First-principles data

Task: estimate the r²SCAN+U result for tetragonal Cr$_2$Ba$_2$KF$_{11}$ (I4/mmm, tetragonal).
Answer: T$_{CW}$ -51 K

Task: estimate the r²SCAN result for Na3ScU2N6 (No. 12).
Answer: formation enthalpy -1.3 eV/atom

Q: What does r²SCAN+U give for TlSr2MnO5 (P4/mmm)?
A: The formation enthalpy is -2.3 eV/atom.

Task: estimate the r²SCAN+rVV10 result for rhombohedral Zr$_6$CI$_{12}$ (R$\bar{3}$, rhombohedral).
Answer: formation enthalpy -1.1 eV/atom

Q: What does r²SCAN give for LaAg2BiS4 (P2/m)?
A: The pressure derivative of the band gap is -54.0 meV/GPa, the theoretical V(dE_g/dV) is 3.28 eV, the theoretical direct-gap volume deformation potential a$_V$ is 0.74 eV and the hydrostatic bulk modulus is 60.7 GPa.

Task: estimate the r²SCAN result for orthorhombic RhRuCoV (Pmmm, orthorhombic).
Answer: ε$_2$ at 3 eV excluding the intraband (Drude) term 26 and ε$_2$ at 5 eV excluding the intraband (Drude) term 7.8

Q: What does r²SCAN+rVV10 shifted to the HSE06 gap give for monoclinic Tl$_6$Br$_5$F (C2/m, monoclinic)?
A: The n$_∞$ is 2.27, the optical permittivity ε$_{opt}$ is 5.16, the real part of the complex refractive index at 589 nm is 2.43, the optical anisotropy Δn in the long-wavelength limit is 0.034, the 589 nm birefringence is 0.052 and the photon energy at which the direct absorption coefficient reaches 1 μm⁻¹ is 2.79 eV.

Task: estimate the r²SCAN result for orthorhombic Zn$_5$WHf$_6$ (Cmmm, orthorhombic).
Answer: perceptual lightness L* 78, a* (CIELAB colour) 0.00, colour coordinate b* 1 and CIELAB chroma C* 1

Q: What does r²SCAN+SOC give for trigonal AlZnLiF$_6$ (P$\bar{3}$1c, trigonal)?
A: The energy separation of the spin-split valence bands is 0.00 meV, the valence-band spin-splitting coefficient α is 0.00 eV Å, the conduction band spin-splitting energy is 0.00 meV and the coefficient α of the linear-in-k spin splitting in the conduction band is 0.00 eV Å.

Task: estimate the r²SCAN result for tetragonal Al$_2$Ti$_6$N (I4/mmm, tetragonal).
Answer: average QTAIM atomic volume of Ti 13.1 Å3, average QTAIM atomic volume of Al 22.8 Å3 and average QTAIM atomic volume of N 11.8 Å3

Task: estimate the r²SCAN result for rhombohedral potassium hexafluoroiodate(V) (KIF$_6$) (R$\bar{3}$, rhombohedral).
Answer: theoretical minimum direct band gap 4.30 eV and theoretical E$_{gap}$ with SO coupling 3.85 eV

Q: What does r²SCAN give for WPd6Au (P4/mmm)?
A: The product of resistivity and electron mean free path along the least favourable axis is 80.2 ×10⁻¹⁶ Ω m².

Task: estimate the r²SCAN result for orthorhombic NiBa$_2$Si$_3$ (Fmmm, orthorhombic).
Answer: V/N 25 Å³/atom

Task: estimate the r²SCAN result for monoclinic WNbCe$_2$N$_6$ (P2$_1$/c, monoclinic).
Answer: bare Drude plasma energy 2.23 eV, lowest bare plasma energy over all polarisations 2.08 eV, position of the lowest plasmon resonance 13.94 eV, solar absorptivity of the opaque material 59 %, daylight transmittance of a 10 nm film 30 % and hyperbolic bandwidth 0.00 eV

Task: estimate the r²SCAN result for tetragonal InCu$_4$ (I4/m, tetragonal).
Answer: average interband ε₂ between 800 and 2500 nm 3.6

Task: estimate the r²SCAN+SOC result for KRhO2 (R-3m).
Answer: energy separation of the spin-split valence bands 0.00 meV, valence-band spin-splitting coefficient α 0.00 eV Å, conduction band spin-splitting energy 0.00 meV and coefficient α of the linear-in-k spin splitting in the conduction band 0.00 eV Å

Q: What does r²SCAN give for cubic BiHf (P2$_1$3, cubic)?
A: The minimum hafnium–bismuth bond distance d$_{min}$ is 2.99 angstrom.

Q: What does r²SCAN give for monoclinic Mo$_2$PrSbO$_9$ (C2/c, monoclinic)?
A: The electric field gradient V$_{zz}$ at Sb is -40.1 ×10²¹ V/m², the antimony electric field gradient (EFG) asymmetry parameter is 0.04, the modulus of the antimony nuclear quadrupole coupling e²Qq/h is 527 MHz and the highest ν$_{NQR}$(Sb) is 158 MHz.

Q: What does r²SCAN+rVV10 give for orthorhombic InMnLa$_2$Se$_5$ (Cmc2$_1$, orthorhombic)?
A: The lanthanum 5d occupation number per atom is 1.8, the lanthanum 4f occupation number per atom is 0.2, the occupied La 4f band center relative to the Fermi level is -2.38 eV, the manganese 3d occupation number per atom is 5.4, the occupied Mn 3d band center relative to the Fermi level is -3.42 eV and the indium 5s occupation number per atom is 1.3.

Task: estimate the r²SCAN result for Y2GaAl (Fm-3m).
Answer: aluminum 3p occupation number per atom 2.1 and occupied Al 3p band center relative to the Fermi level -2.15 eV

Task: estimate the r²SCAN result for MgPtSi2 (P21/m) (remark: metallic, and in good metals electrons carry most of the heat).
Answer: bulk/shear modulus ratio 2.87, longitudinal sound velocity 5.04 km s⁻¹, transverse acoustic velocity 2.46 km s⁻¹, average acoustic velocity 2.76 km s⁻¹, Θ$_D$ 322 K and minimum lattice contribution to the thermal conductivity 0.85 W/mK

Task: estimate the r²SCAN+U+rVV10 result for rhombohedral V$_2$RbCsCl$_8$ (R$\bar{3}$, rhombohedral).
Answer: valence band effective density of states N$_v$ at 300 K 8.4e+20 cm⁻³, separation of the two highest valence bands in the VBM spin channel 0.00 eV and energy distance to the opposite-spin VBM 1.75 eV

Q: What does r²SCAN give for tetragonal AuPt$_2$La$_4$ (I4$_1$/amd, tetragonal)?
A: The bare Drude plasma energy is 1.95 eV, the lowest bare plasma energy over all polarisations is 1.60 eV, the position of the lowest plasmon resonance is 11.48 eV, the localized surface plasmon resonance quality factor −ε$_1$/ε$_2$ at 633 nm is 0.73, the solar absorptivity of the opaque material is 40 % and the daylight transmittance of a 10 nm film is 40 %.

Q: What does r²SCAN give for trigonal ZnEuAsH (P3m1, trigonal)?
A: The valence band effective density of states N$_v$ at 300 K is 9.5e+18 cm⁻³, the separation of the two highest valence bands in the VBM spin channel is 0.24 eV and the energy distance to the opposite-spin VBM is 1.50 eV.

Task: estimate the r²SCAN result for monoclinic SnIr$_2$La$_2$ (C2/c, monoclinic).
Answer: ħω_p 2.15 eV, root-mean-square Fermi velocity 2.79 ×10⁵ m/s, product of electrical resistivity ρ and carrier mean free path λ 32.2 ×10⁻¹⁶ Ω m², ω$_p$,min 1.80 eV, largest intraband plasma frequency 2.56 eV and resistivity–mean free path product along the best axis 23.9 ×10⁻¹⁶ Ω m²

Task: estimate the r²SCAN result for monoclinic LiK$_5$Ge$_2$O$_7$ (P2$_1$/c, monoclinic).
Answer: conduction-band density-of-states effective mass 0.46 m_e, electron effective density of states (Nc) at 300 K 8e+18 cm⁻³, CB1–CB2 separation 0.57 eV, effective mass of holes 20 m_e, density of states effective mass of holes 12 m_e and valence band effective density of states N$_v$ at 300 K 1.1e+21 cm⁻³

Task: estimate the r²SCAN result for orthorhombic In$_9$Zn$_2$Sr$_3$ (Immm, orthorhombic).
Answer: ε$_2$ at 3 eV excluding the intraband (Drude) term 13 and ε$_2$ at 5 eV excluding the intraband (Drude) term 3.4

Q: What does r²SCAN+U give for monoclinic chromium(III) vanadate (CrVO$_4$) (P2/c, monoclinic)?
A: The minimum vanadium–oxygen bond distance d$_{min}$ is 1.77 angstrom and the minimum chromium–oxygen bond distance d$_{min}$ is 1.96 angstrom.

Task: estimate the r²SCAN result for tetragonal Ni$_3$TcCe$_2$Si$_4$ (P$\bar{4}$m2, tetragonal).
Answer: J$_s$ 0.12 T and electron spin polarisation at ε$_F$ 33 %

Q: What does r²SCAN give for cubic Zr$_3$CeBa$_4$O$_{12}$ (Im$\bar{3}$m, cubic)?
A: The zirconium electric field gradient (EFG) asymmetry parameter is 0.00, the modulus of the zirconium nuclear quadrupole coupling e²Qq/h is 24.2 MHz and the highest ν$_{NQR}$(Zr) is 7.27 MHz.

Task: estimate the r²SCAN result for cubic Co$_{24}$Fe$_5$ (I$\bar{4}$3m, cubic).
Answer: J$_s$ 2.11 T and electron spin polarisation at ε$_F$ -73 %

Task: estimate the r²SCAN shifted to the HSE06 gap result for orthorhombic AcZnCsF$_6$ (Imma, orthorhombic).
Answer: refractive index along the a axis at 589 nm 1.51, RI at 589 nm (along b) 1.51 and RI at 589 nm (along c) 1.50